Simulation summary

BaMg₂Pt (Cmcm)
functional: HSE
remark: doubtful: it includes the strain energy of another functional's geometry
enthalpy of formation: -0.6 eV atom⁻¹

NbVReMoB4 (Cm), 1 + 1 superlattice
functional: GGA-PBEsol
enthalpy of formation: -0.6 eV atom⁻¹